Calculated properties

When Ir incorporated on the Ti sublattice in rutile (titanium dioxide) (charge +1, spin 1, about D2h symmetry, nucleus: Ir with 6 O at 1.91 to 1.97 Å, part of the defect and with the most spin) is calculated with DD-PBE0 on HSE06 geometries (remark: transition-metal guests' couplings missed their lab check; the orbital term is left out, and may be large; the isotropic part lacks core polarization), the anisotropic ¹⁹³Ir hyperfine constant b (A∥ = a + 2b) is 9.94 MHz.
We ran DD-PBE0 on HSE06 geometries on Ir incorporated on the Si sublattice in β-silicon nitride (charge -2, spin 1/2, about C1 symmetry, nucleus: Ir with 5 N at 2.01 to 2.43 Å, part of the defect and with the most spin) (remark: transition-metal guests' couplings missed their lab check; the ground state is unsure; the orbital term is left out, and may be large; the isotropic part lacks core polarization) and found that its anisotropic ¹⁹³Ir hyperfine constant b (A∥ = a + 2b) is 25.5 MHz.